Computed values

* OH-terminated α-cristobalite SiO2(101) with 4.9 single Si-OH groups per nm², band of the skeletal bend at C bonded to Mo and O (mixed with the skeletal bend at Mo bonded to five C and O; torsion of OH bonded to Si; the 4th highest in wavenumber of 4 such; one mode per cell) at the reacting site after the step Mo(CO)6 → Mo(CO)5* + CO, cell covering 1.6 square nanometres: PBEsol (remark: not checked against measurements; the product may have lower forms; less sure, as it couples to atoms that were held) infrared intensity per cell for polarization perpendicular to the surface 0.3 km/mol